Computed values

With r2SCAN, we obtain for titanium monoantimonide (space group P6_3/mmc) a mean interband ε2 from 800 to 2500 nm of 34.

With r2SCAN, we obtain for AlTh2 (space group I4/mcm) (remark: metallic, and in good metals electrons carry most of the heat) a bulk over shear modulus of 2.46, a longitudinal sound speed of 3.34 km/s, a transverse sound speed of 1.71 km/s, a mean sound speed of 1.92 km/s, a Debye temperature of 188 K and a minimum lattice thermal conductivity of 0.41 W/(m K).

With r2SCAN, we obtain for SnRh2Sc (space group P4/mmm) a states at Fermi level with spin-orbit coupling of 0.43 per eV per atom.

With r2SCAN+U+rVV10, we obtain for TiNaI4 (space group P2/m) a calculated least direct gap of 1.83 eV and a calculated band gap with spin-orbit coupling of 1.44 eV.

With r2SCAN, we obtain for BiAu8Ca3 (space group P3m1) an elastic constant (C11) of 138 GPa, an elastic constant (C12) of 77.4 GPa, an elastic constant (C13) of 67.6 GPa, an elastic constant (C33) of 127 GPa, an elastic constant (C44) of 11.1 GPa and an elastic constant (C14) of -1.8 GPa.

Calculations on Sc2RhPt5 (space group Pbam) with r2SCAN yield a field gradient Vzz (Rh) of -2.70 ×10²¹ V/m² and a field gradient's asymmetry (Rh) of 0.15.

Calculations on Sn2Ca3S7 (space group P6_3) with r2SCAN yield a r2SCAN gap without the coupling of 1.84 eV.

With r2SCAN, we obtain for Zn3Au2Sr (space group P6/mmm) an interband ε2 (0.5 eV) of 95, an interband ε2 (0.75 eV) of 38, an interband ε2 (1 eV) of 24, an interband ε2 (1.25 eV) of 15, an interband ε2 (1.5 eV) of 14 and an interband ε2 (2 eV) of 11.

Calculations on Mg4In7Ga (space group P-1) with r2SCAN yield a reflectance (450 nm) of 89 %, a reflectance (550 nm) of 88 %, a reflectance (633 nm) of 88 % and a reflectance (650 nm) of 88 %.

With r2SCAN+rVV10, we obtain for C8H14CuN4O6 (space group P2_1) an electron density of states mass of 13 m_e, an effective density of conduction states at 300 K of 1.2e+21 per cm³, a distance to the next conduction band of its spin of 0.00 eV, a distance to the conduction bottom of the other spin of 2.10 eV, a hole mass of 24 m_e and a hole density of states mass of 8.4 m_e.

Calculations on ZnCu2F8 (space group P2_1/c) with r2SCAN with spin–orbit coupling yield a r2SCAN gap with the coupling of 0.95 eV.

With r2SCAN, we obtain for HfCuBiS4 (space group Imma) a mean Bader charge (Bi) of 1.37 e, a mean Bader charge (Cu) of 0.61 e, a mean Bader charge (Hf) of 2.22 e and a mean Bader charge (S) of -1.05 e.

With r2SCAN, we obtain for Pa2LuO6 (space group Immm) a permittivity at 633 nm (ε1) of 4.2 and a permittivity at 633 nm (ε2) of 0.20.

With r2SCAN, we obtain for KNpB12 (space group Fm-3m) an interband ε2 (0.5 eV) of 4.1, an interband ε2 (0.75 eV) of 3.6, an interband ε2 (1 eV) of 3.4, an interband ε2 (1.25 eV) of 3.2, an interband ε2 (1.5 eV) of 3.9 and an interband ε2 (2 eV) of 3.5.

Calculations on VRh3Pt2 (space group Cmmm) with r2SCAN yield a mean Bader basin volume (V) of 8.9 Å³, a mean Bader basin volume (Rh) of 14.5 Å³ and a mean Bader basin volume (Pt) of 16.2 Å³.

Calculations on RhCr2V3 (space group P4/mmm) with r2SCAN yield a magnetisation of 0.036 T and a spin polarisation at Fermi level of 79 %.